First-principles data

formula & space group & case & method & remark & result \\
\hline
La3Au3AsP2H3 & R3 & - & r2SCAN & - & calculated band gap 0.5 eV \\
BiFeO3 & R-3c & - & MS-PBEl & - & formation enthalpy -1.0 eV per atom \\
orthorhombic AlLaZn & Imm2 & (100) surface plane, 9.2 Å slab & r2SCAN+D4 & - & calculated band gap 0.0 eV \\
trigonal AgAl3Ni & P3m1 & - & optB88-vdW & - & density of electronic states g(E) within roughly 0.4 eV on either side of the Fermi level 0.225 states/eV per atom \\
Pb2SnSSe2 & Imm2 & (100) surface, 6.3 Å film & HSE06 & - & EA 4.1 eV \\
monoclinic Li8O16Se3Te & P2 & - & SCAN & - & formation enthalpy -1.5 eV per atom \\
triclinic Cl6HgK2Mn & P-1 & - & r2SCAN & not the ground state & CBM effective mass 0.45 m_0 \\
cubic AlCaF6 & Fm-3m & (001) surface plane, 8.1 Å slab & SevenNet-0 (machine-learned potential) & - & E_surf 0.2 J m⁻² \\
cubic uranium dioxide & - & - & HSE06 & doubtful & density of electronic states g(E) within roughly 0.4 eV on either side of the Fermi level 0.649 states/eV per atom; near-E_F spin polarization 100 % \\
trigonal Mg2SiO4 (magnesium orthosilicate) & P-3m1 & point defect B_Si, 1 of 6 replaced & r2SCAN & - & unit-cell parameter a 5.917 Å; lattice constant c 4.745 Å; mean dopant-site bond length (CN = 4) 1.495 Å; relative change in volume per atom -1.426 % \\
monoclinic ordered HfS0.25Se1.75 & Pm & point defect Hf_i^{0}, 24-site supercell, all Δμ = 0 relative to the elemental phases & r2SCAN+D3(BJ)-ATM & doubtful: it includes the strain energy of another functional's geometry & energy of formation -0.9 eV \\
wolframite-type scandium tantalate & - & - & GW (G0W0 from r2SCAN) & - & calculated lowest direct bandgap 6.100 eV \\